Computed values

tetragonal Bi12GeO20(110) slab [I-4] by r²SCAN → E_surf 0.5 J/m²
trigonal Al4Co2O9(01-13) slab [P-3c1], without spin polarization by r²SCAN → E_surf 2.2 J/m²